r2SCAN with spin–orbit coupling predicts that holes in ordered Ga0.2Al0.8Sb in Imm2 (remark: The undoped crystal's own electrons and holes change the coefficient by 10 μV/K or more up to 10¹⁸ per cm³ at 900 K, and the second set's often at heavier doping and lower temperature too. Those values hang on the gap, and on giving electrons and holes the same relaxation time. r2SCAN usually makes a gap too narrow. HSE06 gives these bands a gap of 1.38 eV) has a Seebeck coefficient (1e+18 cm⁻³ doping, 300 K) of 424 μV/K, a Seebeck coefficient (1e+19 cm⁻³ doping, 300 K) of 233 μV/K, a Seebeck coefficient (1e+20 cm⁻³ doping, 300 K) of 85 μV/K and a Seebeck coefficient (1e+21 cm⁻³ doping, 300 K) of 26 μV/K. r2SCAN gives wurtz-stannite CdAg2GeS4 a rate of change of the top mode's frequency with pressure of 7.5 cm-1/GPa, a Grüneisen parameter of the highest-frequency mode of 1.14, a minimum mode Grüneisen parameter γ_min (ω ≥ 50 cm-1) of 0.2 and a bulk modulus (K) of 58 GPa.